{"formula": "Ga4GeSb2Te", "sg": "I-42m, #121", "case": "Bi_Sb, 1 out of 10", "xc": "rev-vdW-DF2", "remark": "doubtful: it includes the strain energy of another functional's geometry", "substitution energy [eV]": 0.41}
{"formula": "SrZn2F6", "sg": "P-31m, #162", "case": "neutral Va_Zn, calculated in a cell of 27 atoms", "xc": "r2SCAN+D4", "net spin moment of the cell [μB]": 2, "largest spin moment on one atom [μB]": 0.195}
{"formula": "(001) Ba2HfO4 surface", "sg": "I4/mmm, #139", "case": "6.7-Å-thick slab", "xc": "DFT-PBEsol", "surface energy [J/m²]": 0.59}
{"formula": "ZrSnSSe3", "sg": "Pmn21, #31", "case": "freestanding sheet, 2-layer slab", "xc": "rev-vdW-DF2", "density of states within about 0.2 eV of the Fermi level [states/eV per atom]": 0.202}
{"formula": "Ti2CrAg", "sg": "P4/mmm, #123", "case": "Fe_Cr, doped with 25% iron", "xc": "DFT-r2SCAN", "lattice constant a [Å]": 3.003, "lattice constant c [Å]": 6.813, "mean distance from the doped site to its 8 nearest neighbours [Å]": 2.546, "change in volume per atom [%]": -0.459}
{"formula": "(101) ordered NbW0.8Mo0.2 surface", "sg": "P4/mmm, #123", "case": "6.3-Å-thick slab", "xc": "DFT-HSE06", "density of states within about 0.2 eV of the Fermi level [states/eV per atom]": 0.709}
{"formula": "Rb2ReFCl5", "sg": "I4mm", "case": "neutral Re vacancy, 36-atom cell", "xc": "DFT-r2SCAN", "remark": "doubtful: the result may have an error that comes from the set-up or the analysis", "mean outward shift of the defect site's first shell of neighbours [Å]": 0.556}
{"formula": "Zr5CuSb3", "sg": "P63/mcm, #193", "case": "Fe_Cu, 1 out of 4", "xc": "HISS", "density of states within about 0.4 eV of the Fermi level [states/eV per atom]": 0.464}
{"formula": "SrGaTaO5", "sg": "C2/c, #15", "xc": "mBJ", "mean electron effective mass [electron masses]": 1.01}
{"formula": "BaLaAu4", "case": "film with its surfaces parallel to the (11-20) planes, slab thickness of about 7 Å, surface indexed in the ordered cell", "xc": "DFT-PBEsol", "lattice constant a [Å]": 7.794, "lattice constant b [Å]": 8.244, "mean distance to the nearest neighbour [Å]": 2.930, "height between the outermost atoms [Å]": 4.817}
{"formula": "Sc3Zn8Al", "sg": "R3m, #160", "xc": "DFT-PBEsol", "density of states within about 0.4 eV of the Fermi level [states/eV per atom]": 0.665}
{"formula": "ordered In0.5Ga1.5Te5", "sg": "Cm, #8", "xc": "TPSSh", "remark": "doubtful: it includes the strain energy of another functional's geometry", "energy of mixing from Ga2Te5 and In2Te5 in the Cmc21 structure [meV/atom]": 4.412}
{"formula": "(110) V4CrIr5 surface", "sg": "P4/mmm, #123", "case": "7.6-Å-thick slab", "xc": "DFT-HSE06", "theoretical band gap [eV]": 0.00}
{"formula": "Ba3In2O4S2", "sg": "I4/mmm, #139", "xc": "DFT-PBEsol", "lowest optical phonon at the zone centre (negative if imaginary) [cm⁻¹]": 44.99}
{"formula": "(11-20) ordered V2Ge0.5Si0.5N surface", "sg": "P-6m2, #187", "case": "4.4-Å-thick slab", "xc": "DFT-r2SCAN", "mean distance to the nearest neighbour [Å]": 2.047, "distance between the film's outermost nuclei [Å]": 3.264, "shortest distance between two atoms [Å]": 1.846}
{"formula": "ScHf2Si2", "sg": "P4/mbm", "case": "(100) surface, 3.5 Å film", "xc": "DFT-PBEsol", "work function [eV]": 3.67}
{"formula": "(010) ordered Mg0.5Cd0.5S surface", "sg": "Pmc21, #26", "case": "7.0-Å-thick slab", "xc": "PET-OMAD-S (machine-learned potential)", "surface energy [J/m²]": 0.39}
{"formula": "Ni3Ag3Sn2", "sg": "Pmm2, #25", "case": "neutral Va_Sn (site 2 of 2), calculated in a cell of 32 atoms", "xc": "DFT-r2SCAN", "mean outward shift of the defect site's first shell of neighbours [Å]": -0.045, "largest shift of a host atom [Å]": 0.346}
{"formula": "Au2Cu8Si", "case": "film with its surfaces parallel to the (100) planes, slab thickness of about 13 Å, surface indexed in the ordered cell", "xc": "DFT-PBEsol", "lattice constant a [Å]": 3.727, "lattice constant b [Å]": 5.827, "mean distance to the nearest neighbour [Å]": 2.474, "height between the outermost atoms [Å]": 11.82}
{"formula": "(110) LaYAgCu surface", "sg": "P4mm, #99", "case": "10.0-Å-thick slab", "xc": "DFT-HSE06", "work function [eV]": 2.96}
{"formula": "Zn4SSe3", "sg": "I-42m", "case": "neutral Se vacancy (site 2 of 2), 32-atom cell", "xc": "DFT-HSE06", "theoretical widest gap near the Fermi level [eV]": 2.441, "theoretical gap between filled and empty levels [eV]": 2.441}
{"formula": "Nb2ZnAl3", "sg": "P63/mmc, #194", "case": "Ni_Zn, 1 out of 6", "xc": "DFT-HSE06", "substitution energy [eV]": -1.80}
{"formula": "NaOsOCl4", "sg": "C2/m", "case": "sheet, 2 layers", "xc": "rev-vdW-DF2", "remark": "doubtful", "net magnetic moment [μB per atom]": 0.04}
{"formula": "(0001) hexagonal close-packed Sn surface", "case": "16.0-Å-thick slab", "xc": "DFT-HSE06", "theoretical band gap [eV]": 0.00, "experimental value": "bulk Sn (α (gray tin), Fd-3m): band gap = 0.0 eV (zero-gap)"}